Simulation summary

KNa3Cu2As2 (Pm) | r²SCAN+D3(BJ) (remark: doubtful) | harmonic mean of the directional hole effective masses: 0.544 mₑ
ZrGeO4 (I41/amd) | DFT (PBEsol) | harmonic mean of the directional hole effective masses: 2.344 mₑ | isotropic shear modulus μ (Hill approximation): 84.41 GPa | Young's modulus (Voigt–Reuss–Hill average): 222.7 GPa | elastic constant C11: 354.7 GPa | elastic constant C12: 79.62 GPa
Lu2In2Se5S (Cm) | optB88-vdW | harmonic mean of the directional hole effective masses: 0.341 mₑ
K₂AlTlTe₄ (I4̄2m) | DFT (r2SCAN) | harmonic mean of the directional hole effective masses: 0.684 mₑ | frequency of the highest optical mode at Γ in the computed cell: 294.2 cm-1 | ΔE_mix vs. I4/mcm KTlTe₂ and I4/mcm KAlTe₂: 6.721 meV/atom
MgCdSi₂As₄ (I4̄) | DFT-LDA | harmonic mean of the directional hole effective masses: 0.205 mₑ | isotropic shear modulus μ (Hill approximation): 31.65 GPa | Young's modulus (Voigt–Reuss–Hill average): 82.46 GPa | frequency of the highest optical mode at Γ in the computed cell: 392.6 cm-1 | ΔE_mix vs. I4̄2d MgSiAs₂ and I4̄2d CdSiAs₂: -1.376 meV/atom | VRH Poisson's ratio: 0.303
Rb₄HCl₃ (Cmmm) | DFT-LDA (remark: doubtful) | harmonic mean of the directional hole effective masses: 3.640 mₑ
Pt₂Si₂S₅O (Cm) | r²SCAN+rVV10 | harmonic mean of the directional hole effective masses: 1.169 mₑ | frequency of the highest optical mode at Γ in the computed cell: 591.2 cm-1
IrPO₄ (I4₁md) | r²SCAN+rVV10 | harmonic mean of the directional hole effective masses: 1.916 mₑ
NaLiMgS₂ (I4̄m2) | DFT (r2SCAN) | harmonic mean of the directional hole effective masses: 0.992 mₑ
Pb₄SnTe₅ (C2/m) | DFT (r2SCAN) (remark: doubtful) | harmonic mean of the directional hole effective masses: 0.114 mₑ
Sr₂BN₂Cl (R3̄m) | DFT-LDA (remark: doubtful) | harmonic mean of the directional hole effective masses: 3.457 mₑ
Tl₄CuAg₃S₄ (I4̄2m) | r²SCAN+rVV10 | harmonic mean of the directional hole effective masses: 0.719 mₑ | frequency of the highest optical mode at Γ in the computed cell: 242.4 cm-1
B₃P₂N (P3m1) | DFT (PBEsol) (remark: doubtful: the gap is so narrow that the bands may be inverted) | harmonic mean of the directional hole effective masses: 0.381 mₑ
K₅CuO₂Te (P4/mmm) | DFT (r2SCAN) (remark: doubtful) | harmonic mean of the directional hole effective masses: 3.084 mₑ
ScSbO4 (Cmmm) | AK13 | harmonic mean of the directional hole effective masses: 2.115 mₑ
In₄GaAs₄Sb (I4̄m2) | hybrid DFT (HSE06) (remark: doubtful: the gap is so narrow that the bands may be inverted) | harmonic mean of the directional hole effective masses: 0.045 mₑ
AuRhS₂ (R3̄m) | WC | harmonic mean of the directional hole effective masses: 0.881 mₑ
KNaAsH (P3m1) | DFT (PBEsol) | harmonic mean of the directional hole effective masses: 0.864 mₑ | isotropic shear modulus μ (Hill approximation): 8.90 GPa | Young's modulus (Voigt–Reuss–Hill average): 22.87 GPa | elastic constant C11: 43.68 GPa | elastic constant C12: 17.01 GPa
In₄Ga₂P₃As₃ (P3m1) | r²SCAN+rVV10 | harmonic mean of the directional hole effective masses: 0.105 mₑ
LuAlWO₆ (P312) | LAK | harmonic mean of the directional hole effective masses: 1.722 mₑ
Li2TiCl6 (R-3) | r²SCAN+D3(BJ)-ATM | harmonic mean of the directional hole effective masses: 1.484 mₑ
Bi₄S₄I₃Cl (P3m1) | r²SCAN+D3(BJ) (remark: doubtful) | harmonic mean of the directional hole effective masses: 0.682 mₑ
SrCaNBr (P3̄m1) | hybrid DFT (HSE06) (remark: doubtful) | harmonic mean of the directional hole effective masses: 4.108 mₑ
CaSn2S3 (I4/mmm) | DFT (r2SCAN) | harmonic mean of the directional hole effective masses: 0.087 mₑ
BaBi2Te4 (R-3m) | r²SCAN+rVV10 | harmonic mean of the directional hole effective masses: 0.329 mₑ
Fr₂NaH₃ (I4/mmm) | DFT (r2SCAN) | harmonic mean of the directional hole effective masses: 2.351 mₑ
Ga₅AlSb₅As (P3m1) | MS0 (remark: doubtful: the gap is so narrow that the bands may be inverted) | harmonic mean of the directional hole effective masses: 0.070 mₑ
HfTi₂GeC₄ (P3m1) | DFT (r2SCAN) (remark: doubtful) | harmonic mean of the directional hole effective masses: 1.619 mₑ
Na₃InP₂ (Ibam) | DFT (r2SCAN) | harmonic mean of the directional hole effective masses: 0.475 mₑ
ZrSi₂O₆ (P3̄1m) | DFT (PBEsol) | harmonic mean of the directional hole effective masses: 1.652 mₑ | isotropic shear modulus μ (Hill approximation): 142.8 GPa | Young's modulus (Voigt–Reuss–Hill average): 361.5 GPa | elastic constant C11: 483.1 GPa | elastic constant C12: 168.8 GPa
ZnAlGaSe4 (I-4) | DFT (PBEsol) | harmonic mean of the directional hole effective masses: 0.333 mₑ | isotropic shear modulus μ (Hill approximation): 25.72 GPa | Young's modulus (Voigt–Reuss–Hill average): 64.18 GPa | elastic constant C11: 61.62 GPa | elastic constant C12: 29.42 GPa | elastic constant C13: 33.32 GPa
CsK4Cl5 (Immm) | DFT-LDA (remark: doubtful) | harmonic mean of the directional hole effective masses: 1.259 mₑ